Task: estimate the HSE06 on r²SCAN geometries result for an H atom (neighbours Ga at 1.56 Å (which has 4 O); nearest O at 2.56 and 2.59 Å) at an O vacancy holding one H (charge -1; as H on metal; the missing O was bonded to 1 In and 2 Ga; nearest metals Ga at 1.6 Å, In at 1.7 Å, Ga at 2.1 Å, Ga at 3.2 Å and Ga at 3.8 Å) in In-Ga-O in the amorphous phase (In:Ga at. ratio 1:2) (remark: such values missed their lab check, which had only other elements; a learned potential made the glass; metals trap two of the electrons, and in HSE06 such forms are almost never as stable as charge +1).
Answer: ²H C_Q 0.077 MHz and EFG tensor asymmetry 0.05

Task: estimate the HSE06 on r²SCAN geometries result for Zn-doped GaN (P63mc, 2.78% of Ga sites substituted, 1.2×10²¹ cm⁻³) (periodic neutral impurities, r2SCAN lattice of the undoped host, spin-orbit coupling neglected) (remark: not checked against measurements; unreliable, as the coarse k-mesh may polarize the carriers falsely; its carriers are neither clearly free nor bound).
Answer: CBM exchange splitting ΔEex (minority − majority) 0.014 eV